DFT results

crystal, space group, case, functional, result
monoclinic ordered TiSi0.75Ge0.25, P2/m, +4.5% uniaxial strain parallel to [100], DFT-r2SCAN, average volume per atom 15.2 Å³/atom
monoclinic Pb2Si3O8, C2/m, -, MACE-MPA-0 (machine-learned potential), average volume per atom 13.4 Å³/atom
AlGaBr6, Fm-3m, -, mTASK, calculated band gap 0.00 eV
cubic Ca2HfFeO6, Fm-3m, fixed Ba2HfFeO6 cell, PBEsol+SOC, DOS near EF (about ±0.2 eV) 0.389 states/eV per atom; maximum atom-resolved spin moment 1.692 Bohr magnetons; largest orbital moment magnitude on any atom 0.067 Bohr magnetons